- GaInZnO4 in R3m, P incorporated on the Zn sublattice, ordered cell, defect charge +3, defect density 1e20 cm⁻³, scattering by free carriers not included: PBEsol (partly with r2SCAN force constants) + T-matrix and Boltzmann transport (remark: the same calculation in r2SCAN missed its lab check on dopants that give free carriers; the defect's scattering is probably a little low; the real, disordered material conducts heat much less well) lattice thermal conductivity at 300 K (perpendicular to c) 17.5 W/(m K), lattice thermal conductivity at 300 K (along c) 13.6 W/(m K)
- cubic BAs in F-43m, Mo incorporated on the B sublattice, charge state +1, 2 unpaired electrons, free-carrier scattering neglected, defect concentration 1 × 10²⁰ cm⁻³: PBEsol (partly with r2SCAN force constants) + T-matrix and Boltzmann transport (remark: the same calculation in r2SCAN missed its lab check on dopants that give free carriers; leaves out scattering by the defect's spin or reorientation; from a small supercell, whose images affect the defect strongly) lattice thermal conductivity at 300 K (free paths limited by boundaries to 20 nm) 16.7 W/(m K), lattice thermal conductivity at 300 K (free paths limited by boundaries to 100 nm) 39.2 W/(m K), lattice thermal conductivity at 300 K (free paths limited by boundaries to 1000 nm) 65.5 W/(m K)